Computed values

Crystal, System, Method, Remark, Energy change on ligand uptake [eV]
YF3 (010), "reaction YBr2* + F* + HBr(g) → YBr3* + HF(g) at a top Y atom (originally bonded to 8 F), 1.66 nm² cell", rev-vdW-DF2//r2SCAN+rVV10, not checked against measurements, 0.19